Simulation summary

Pd2Ag7 [P-62m, #189] by r2SCAN meta-GGA → average DOS within approximately ±0.4 eV of the Fermi level 0.290 states/eV per atom